Formula	Symmetry	Case	Method	Result
Ta2Nb2CN3	#8	bismuth incorporated on the niobium sublattice (Bi(Nb)) (next to 2 C and 4 N), x_Bi = 25%	GGA-PBEsol	N(E) within ~0.4 eV of E_F 0.349 states/eV per atom
GeSc2Te4	#119	(1 0 0) surface plane, slab thickness = 14.6 Å	HSE	electron affinity (EA) 4.0 eV
Mg15Sb	#187	copper incorporated on the magnesium sublattice (Cu(Mg)) (site 2 of 5), 1 in every 45 substituted	r²SCAN	energy of substitution 0.2 eV
Na2Al2SSe3	#5	tin incorporated on the aluminum sublattice (Sn(Al)), 1 in every 8 substituted	HSE	energy of substitution 2.7 eV